Simulation summary

tetragonal Ca2 Pt1 Sr1 Y1 (space group #123) | HSE06 | density of electronic states g(E) within roughly 0.4 eV on either side of the Fermi level: 0.664 states/eV per atom
tetragonal Rh5 Si1 Zr1 (space group #123) | PBEsol | density of electronic states g(E) within roughly 0.4 eV on either side of the Fermi level: 0.869 states/eV per atom
monoclinic Bi1 Hf2 Ni2 Sb1 (space group #12) | r2SCAN (remark: doubtful: the average over energy may be far from the value at the Fermi level itself, and can even change the other way) | density of electronic states g(E) within roughly 0.4 eV on either side of the Fermi level: 0.540 states/eV per atom
tetragonal Fe1 Mn1 Si2 (space group #123), Zn_Fe, 1 out of 8 | r2SCAN | density of electronic states g(E) within roughly 0.4 eV on either side of the Fermi level: 0.608 states/eV per atom
Sc5ZrRh6 (space group C2/m) | HISS | density of electronic states g(E) within roughly 0.4 eV on either side of the Fermi level: 0.345 states/eV per atom
nickeline (NiAs), neutral As_Ni, 32-site supercell | r2SCAN | density of electronic states g(E) within roughly 0.4 eV on either side of the Fermi level: 0.495 states/eV per atom
La2Au4ZnGa3 (space group C222) | HSEsol | density of electronic states g(E) within roughly 0.4 eV on either side of the Fermi level: 0.454 states/eV per atom
hexagonal Bi5 Hf1 La3 (space group #193), Ta_Hf, 1 out of 4 | r2SCAN | density of electronic states g(E) within roughly 0.4 eV on either side of the Fermi level: 0.287 states/eV per atom
orthorhombic C1 Hf2 N5 Zr4 (space group #47), O_N (site 1 of 3), 1 out of 20 | BEEF-vdW | density of electronic states g(E) within roughly 0.4 eV on either side of the Fermi level: 0.321 states/eV per atom
Ag3Cu4 (space group R-3m), Mg substituting for Ag (next to 12 Ag), 16.7% Mg | vdW-DF2 | density of electronic states g(E) within roughly 0.4 eV on either side of the Fermi level: 0.282 states/eV per atom
tetragonal Ni1 Pd1 Zn5 (space group #123), neutral v_Ni, 28-site supercell | PBEsol | density of electronic states g(E) within roughly 0.4 eV on either side of the Fermi level: 0.361 states/eV per atom
Mg9Si5 (space group P63/m), Au substituting for Mg (4-fold site), 1 in 18 | TM | density of electronic states g(E) within roughly 0.4 eV on either side of the Fermi level: 0.222 states/eV per atom
orthorhombic Al12 Rh1 Ru1 (space group #38), neutral Nᵢ, 28-site supercell | r2SCAN | density of electronic states g(E) within roughly 0.4 eV on either side of the Fermi level: 0.259 states/eV per atom
monoclinic Ge1 Ir1 Mn2 Sc3 Sn2 (space group #6) | PBEsol | density of electronic states g(E) within roughly 0.4 eV on either side of the Fermi level: 0.716 states/eV per atom | spin polarization around the Fermi energy: -31.88 % | maximum atom-resolved spin moment: 2.829 Bohr magnetons | enthalpy of mixing ΔH_mix from the Amm2 end members Sc₃Mn₂IrGe₃ and Sc₃Mn₂IrSn₃: 17.68 meV atom⁻¹
Ba2ZnAl (space group R3m), Ga substituting for Al, 1 in 7 | vdW-DF2 | density of electronic states g(E) within roughly 0.4 eV on either side of the Fermi level: 1.165 states/eV per atom
orthorhombic Hf2 N3 Y1 (space group #71), neutral v_N (site 1 of 2), 30-site supercell | PBEsol | density of electronic states g(E) within roughly 0.4 eV on either side of the Fermi level: 0.262 states/eV per atom
InGeGaTe3 (space group P3m1) | MS0 | density of electronic states g(E) within roughly 0.4 eV on either side of the Fermi level: 0.365 states/eV per atom
Hf2NiAl3 (space group P63/mmc), neutral Ni vacancy, 36-atom cell | LDA | density of electronic states g(E) within roughly 0.4 eV on either side of the Fermi level: 0.850 states/eV per atom
tetragonal Mo2 Si10 Ta1 W2 (space group #139), Sb_Si (next to 1 Mo, 5 Si and 4 W), with 2.5% antimony | vdW-DF3-opt1 | density of electronic states g(E) within roughly 0.4 eV on either side of the Fermi level: 0.176 states/eV per atom
Ca2Ir4InGe3 (space group P-4m2), As substituting for Ge (4-fold site), 16.7% As | r2SCAN-L | density of electronic states g(E) within roughly 0.4 eV on either side of the Fermi level: 0.440 states/eV per atom
tetragonal Ga2 Ni5 Pt1 (space group #139) | TASK | density of electronic states g(E) within roughly 0.4 eV on either side of the Fermi level: 0.688 states/eV per atom | spin polarization around the Fermi energy: -58.56 % | maximum atom-resolved spin moment: 0.438 Bohr magnetons
tetragonal Ca1 Zn11 (space group #141), Mg_Zn (site 1 of 3), 1 out of 22 | PBEsol | density of electronic states g(E) within roughly 0.4 eV on either side of the Fermi level: 0.203 states/eV per atom
ZrTiCu2Si4 (space group P4mm), neutral Cu-on-Zr antisite, 32-atom cell | PBEsol | density of electronic states g(E) within roughly 0.4 eV on either side of the Fermi level: 0.373 states/eV per atom
4H-Ag (space group P63/mmc), Ga substituting for Ag (site 2 of 2), 6.25% Ga | PBEsol | density of electronic states g(E) within roughly 0.4 eV on either side of the Fermi level: 0.309 states/eV per atom
delta-Cr, Sb_Cr (14-fold site), 1 out of 32 | rev-vdW-DF2 | density of electronic states g(E) within roughly 0.4 eV on either side of the Fermi level: 0.901 states/eV per atom
orthorhombic Mo1 Se4 V1 (space group #51), Cl_Se (next to 1 Mo and 2 V), 1 out of 16 | LDA | density of electronic states g(E) within roughly 0.4 eV on either side of the Fermi level: 0.527 states/eV per atom | total spin moment per cell: 0.006 Bohr magnetons | maximum atom-resolved spin moment: 0.002 Bohr magnetons
tetragonal Sc1 Zn4 Zr5 (space group #123) | GAM | density of electronic states g(E) within roughly 0.4 eV on either side of the Fermi level: 0.797 states/eV per atom
tetragonal Bi1 In9 Sn2 (space group #123), neutral v_In (site 4 of 4), 24-site supercell | PBEsol | density of electronic states g(E) within roughly 0.4 eV on either side of the Fermi level: 0.516 states/eV per atom
hexagonal Cu1 Sb3 Zr5 (space group #193), Fe_Cu, 1 out of 4 | r2SCAN | density of electronic states g(E) within roughly 0.4 eV on either side of the Fermi level: 0.580 states/eV per atom
monoclinic Nb1 S1 Se7 W3 (space group #6), neutral v_Se (site 2 of 7), 24-site supercell | r2SCAN | density of electronic states g(E) within roughly 0.4 eV on either side of the Fermi level: 0.370 states/eV per atom
rhombohedral C7 Ta5 V2 (space group #166) | PBEsol | density of electronic states g(E) within roughly 0.4 eV on either side of the Fermi level: 0.378 states/eV per atom
rhombohedral Ba5 La3 S8 (space group #166), Cs_Ba (site 2 of 3), 1 out of 10 | PBEsol | density of electronic states g(E) within roughly 0.4 eV on either side of the Fermi level: 0.304 states/eV per atom